BiCsTe2 (space group P-3m1, No. 164) by HSE06 → calculated energy band gap 1.4 eV
Au3BiI6 (space group P312, No. 149) by r2SCAN+rVV10 → calculated energy band gap 2.1 eV